Simulation summary

When a restructured form of adsorbate-free C54-TiSi2(001) after adsorbing 7.7 Br per nm² (1.57 nm² cell) is calculated with r²SCAN+rVV10 (remark: a rebuilt layer, which a real surface needn't reach; from a provisional projection), the mean Br-Ti ICOHP (added Br bonded to 1 Ti) is -3.87 eV and the mean Br-Ti bond order ICOBI (added Br bonded to 1 Ti) is 0.83.